Simulation summary

Calculations on BeSn2F6 (space group C2/c) with r2SCAN+rVV10 yield a formation enthalpy of -2.8 eV per atom.

With DFT-r2SCAN, we obtain for Ga10La2Mn (space group I4/mmm) a formation enthalpy of -0.5 eV per atom.